Compound & Space group & System & Functional & Result \\
\hline
K2Bi2O2SSe & P4mm & - & rVV10 & hole mass (harmonic mean over directions) 1.040 m_e \\
YCuOSe & P4/nmm & pressure: 5 GPa & AM05 & lowest optical phonon at the zone centre (negative if imaginary) 74.83 cm⁻¹ \\
Y2Zn & I4/mcm & - & DFT (PBEsol) & lowest optical phonon at the zone centre (negative if imaginary) 46.99 cm⁻¹ \\
ScAuGaAl4 & P4/mmm & - & HSEsol+SOC & density of states within about 0.2 eV of the Fermi level 0.249 states/eV per atom \\
RbHgBiBr5Cl & P1 & - & DFT (r2SCAN) & mean electron mass 0.87 m_e \\
1T-HfTe2 & P-3m1 & at 1.5 GPa & r2SCAN+D3(BJ) & lowest optical phonon at the zone centre (negative if imaginary) 102.0 cm⁻¹ \\
Nb2Ru & I4/mmm & - & DFT (PBEsol) & bulk modulus 233 GPa \\
W3Te5Se & Cm & - & PBE0-1/3 & calculated band gap 2.36 eV \\